Compound & System & Method & Remark & Difference in the proposed energy profile's maximum, precovered minus clean surface, with the gas phase as energy zero [eV] \\
\hline
reaction Ni(iPr-dad)2* → Ni(iPr-dad)* + iPr-dad* on Al/Ni-terminated NiAl(110) precovered with 12.2 Al per nm² & 1.64 nm² cell, iPr-dad: 1,4-diisopropyl-1,4-diazabutadiene & optB88-vdW//rev-vdW-DF2 & the same calculation in rev-vdW-DF2 missed its lab check on clean surfaces' barriers; the barrier may be too high, as the path starts above the reactants' lowest state; no saddle was found on the path; it binds differently on the clean surface; the clean surface's value is doubtful & 0.98 \\
RhF6* → RhF5* + F* step on a RhSi(011) surface (MnP type, b < a < c) terminated by Si and precovered with 12.6 Si atoms per nm² & supercell area of 1.58 nm² & rev-vdW-DF2 & this method missed its lab check on clean surfaces' barriers; the surface itself rearranges; the layer rearranges into a higher form than its reference, and a lower one may exist; the search may have missed a lower arrangement of the layer; no saddle was found on the path; the clean surface's value is doubtful; further bonds break past the saddle & -1.72 \\